DFT results

| compound | symmetry | theory | remark | result |
|---|---|---|---|---|
| LaCsTe₂ | P6₃/mmc | SevenNet-0 (machine-learned potential) | - | shear modulus (Hill average) 8.43 GPa; Young's modulus (Hill average) 22.16 GPa; elastic constant C11 35.66 GPa; elastic constant C12 16.96 GPa; elastic constant C13 13.04 GPa; elastic constant C33 25.52 GPa |
| Ag₃Pt₂ | P4₂/m | EAM (force field) | - | shear modulus (Hill average) 41.99 GPa; Young's modulus (Hill average) 114.0 GPa; elastic constant C11 159.4 GPa; elastic constant C12 97.78 GPa; elastic constant C13 130.2 GPa; elastic constant C33 209.4 GPa |
| CrTiN | P4/nmm | PET-OMat-S (machine-learned potential) | - | shear modulus (Hill average) 147.0 GPa; Young's modulus (Hill average) 365.4 GPa; elastic constant C11 418.0 GPa; elastic constant C12 139.9 GPa; elastic constant C13 134.3 GPa; elastic constant C33 483.5 GPa |
| In₂AgAsSe₂ | I4̄m2 | GAM | - | shear modulus (Hill average) 15.95 GPa; Young's modulus (Hill average) 41.74 GPa; elastic constant C11 65.10 GPa; elastic constant C12 15.91 GPa; elastic constant C13 28.54 GPa; elastic constant C33 50.17 GPa |
| SrIrSi | P4/nmm | MACE-MPA-0 (machine-learned potential) | doubtful: it relaxed to a cell whose proportions differ from the given one's by over 8% | shear modulus (Hill average) 35.14 GPa; Young's modulus (Hill average) 81.23 GPa; elastic constant C11 156.6 GPa; elastic constant C12 41.22 GPa; elastic constant C13 17.97 GPa; elastic constant C33 24.46 GPa |
| Mo₄Al₃TaNb₈ | Pm3̄m | PET-OMat-S (machine-learned potential) | - | shear modulus (Hill average) 48.09 GPa; Young's modulus (Hill average) 132.0 GPa; highest zone-centre vibration of the computed cell 309.0 cm⁻¹; energy of mixing from Nb2AlMo and Nb2TaMo in the Fm-3m structure -30.58 meV/atom; Poisson's ratio (Hill average) 0.373; longitudinal speed of sound in a polycrystal 5.321 km/s |
| Rh₂B | Pnnm | PET-MAD-S 1.6 (machine-learned potential) | doubtful: it relaxed to a cell whose proportions differ from the given one's by over 8% | shear modulus (Hill average) 66.03 GPa; Young's modulus (Hill average) 181.7 GPa; Poisson's ratio (Hill average) 0.376; longitudinal speed of sound in a polycrystal 5.731 km/s; transverse speed of sound in a polycrystal 2.555 km/s; elastic Debye temperature 376.4 K |
| BaWFeP2 | I-4m2 | PET-OMat-S (machine-learned potential) | - | shear modulus (Hill average) 30.46 GPa; Young's modulus (Hill average) 80.95 GPa; elastic constant C11 107.0 GPa; elastic constant C12 68.97 GPa; elastic constant C13 65.70 GPa; elastic constant C33 96.54 GPa |
| Ni₃Pd | C2/m | MEAM (force field) | - | shear modulus (Hill average) 75.02 GPa; Young's modulus (Hill average) 198.5 GPa; Poisson's ratio (Hill average) 0.323; longitudinal speed of sound in a polycrystal 5.441 km/s; transverse speed of sound in a polycrystal 2.781 km/s; elastic Debye temperature 404.2 K |
| InAuNi₂ | P6mm | PET-OMat-S (machine-learned potential) | - | shear modulus (Hill average) 38.36 GPa; Young's modulus (Hill average) 103.0 GPa; elastic constant C11 149.1 GPa; elastic constant C12 81.37 GPa; elastic constant C13 80.55 GPa; elastic constant C33 209.4 GPa |
| Hg₂Cd₈Te₃SSe₆ | Pm | Stillinger-Weber (force field) | - | shear modulus (Hill average) 24.55 GPa; Young's modulus (Hill average) 63.17 GPa; highest zone-centre vibration of the computed cell 350.0 cm⁻¹; energy of mixing from Cd4HgS2Se3 and Cd4HgTe2Se3 in the R3m structure 3.503 meV/atom; Poisson's ratio (Hill average) 0.287; longitudinal speed of sound in a polycrystal 3.635 km/s |
| Sn₂Al₄La₃ | C2/m | SevenNet-0 (machine-learned potential) | - | shear modulus (Hill average) 19.78 GPa; Young's modulus (Hill average) 53.30 GPa; highest zone-centre vibration of the computed cell 364.1 cm⁻¹; Poisson's ratio (Hill average) 0.347; longitudinal speed of sound in a polycrystal 3.986 km/s; transverse speed of sound in a polycrystal 1.927 km/s |
| K2CuSb | Cmcm | SevenNet-l3i5 (machine-learned potential) | - | shear modulus (Hill average) 6.95 GPa; Young's modulus (Hill average) 18.21 GPa; Poisson's ratio (Hill average) 0.309; longitudinal speed of sound in a polycrystal 2.766 km/s; transverse speed of sound in a polycrystal 1.453 km/s; elastic Debye temperature 150.5 K |
| ordered SbSe₀.₅S₁.₅ | Cm | PET-OMat-S+D3(BJ) (machine-learned potential) | - | shear modulus (Hill average) 19.72 GPa; Young's modulus (Hill average) 49.71 GPa; highest zone-centre vibration of the computed cell 363.5 cm⁻¹; energy of mixing from SbSe2 and SbS2 in the C2/m structure 2.705 meV/atom; Poisson's ratio (Hill average) 0.261 |
| Pd₃Fe | I4/mmm | MEAM (force field) | - | shear modulus (Hill average) 45.23 GPa; Young's modulus (Hill average) 125.0 GPa; elastic constant C11 213.3 GPa; elastic constant C12 164.5 GPa; elastic constant C13 152.4 GPa; elastic constant C33 214.5 GPa |
| BiLa₃Te₂ | C2/m | PET-OMAD-S (machine-learned potential) | doubtful: this method may have relaxed the cell to another structure than the given one | shear modulus (Hill average) 15.81 GPa; Young's modulus (Hill average) 43.20 GPa |
| Y₄N₂BrCl₅ | Cm | SevenNet-l3i5+D3(BJ) (machine-learned potential) | - | shear modulus (Hill average) 20.27 GPa; Young's modulus (Hill average) 50.72 GPa; highest zone-centre vibration of the computed cell 575.6 cm⁻¹; energy of mixing from Y2NCl3 and Y2NBr3 in the C2/m structure -2.762 meV/atom; Poisson's ratio (Hill average) 0.251; longitudinal speed of sound in a polycrystal 3.936 km/s |
| CuAuCs₂SeS | P1 | r2SCAN | - | shear modulus (Hill average) 6.04 GPa; Young's modulus (Hill average) 16.12 GPa; Poisson's ratio (Hill average) 0.334; longitudinal speed of sound in a polycrystal 2.255 km/s; transverse speed of sound in a polycrystal 1.125 km/s; elastic Debye temperature 112.8 K |
| ordered Mg₂In₂.₅Ga₀.₅ | P1̄ | PET-OMat-S (machine-learned potential) | - | shear modulus (Hill average) 4.82 GPa; Young's modulus (Hill average) 13.93 GPa; Poisson's ratio (Hill average) 0.444; longitudinal speed of sound in a polycrystal 3.030 km/s; transverse speed of sound in a polycrystal 0.959 km/s; elastic Debye temperature 113.6 K |
| In2Al4Te5Se | Cm | PET-OMAD-S+D3(BJ) (machine-learned potential) | - | shear modulus (Hill average) 17.96 GPa; Young's modulus (Hill average) 44.95 GPa; highest zone-centre vibration of the computed cell 424.6 cm⁻¹; Poisson's ratio (Hill average) 0.252 |
| MoHf₂O₆ | C2/m | MACE-MPA-0 (machine-learned potential) | - | shear modulus (Hill average) 89.10 GPa; Young's modulus (Hill average) 233.3 GPa; Poisson's ratio (Hill average) 0.309 |
| AlAgSiTe₃Se | P1 | PBEsol | - | shear modulus (Hill average) 19.02 GPa; Young's modulus (Hill average) 48.10 GPa; highest zone-centre vibration of the computed cell 378.4 cm⁻¹; energy of mixing from AgAlSiTe4 and AgAlSiSe4 in the I-4 structure 8.847 meV/atom; Poisson's ratio (Hill average) 0.264; longitudinal speed of sound in a polycrystal 3.361 km/s |
| Zn₃Cd₂S₃Se₂ | Imm2 | PET-OMAD-S+D3(BJ) (machine-learned potential) | - | shear modulus (Hill average) 23.29 GPa; Young's modulus (Hill average) 62.84 GPa; Poisson's ratio (Hill average) 0.349; longitudinal speed of sound in a polycrystal 4.428 km/s; transverse speed of sound in a polycrystal 2.133 km/s; elastic Debye temperature 255.2 K |
| ordered CaMg₁.₅Zn₀.₅ | P6₃/mmc | MACE-MPA-0 (machine-learned potential) | - | shear modulus (Hill average) 18.34 GPa; Young's modulus (Hill average) 46.23 GPa; elastic constant C11 56.67 GPa; elastic constant C12 20.16 GPa; elastic constant C13 18.62 GPa; elastic constant C33 61.37 GPa |